Simulation summary

[r2SCAN] PbCs2Sb2 in Ibam, No. 72: direction-averaged hole mass mh (harmonic mean) = 0.897 mₑ, highest Γ-point phonon frequency of the simulation cell = 147.7 1/cm
[PET-OMAD-S (machine-learned potential)] Hg2Mg2SSe3 in P3m1, No. 156, -1% biaxial strain parallel to (10-10) (remark: without LO-TO splitting): ω_max(Γ) = 340 1/cm